DFT results

compound & space group & method & volume [Å³/atom] \\
\hline
Y4Si3 & I-43d & r²SCAN & 24.3 \\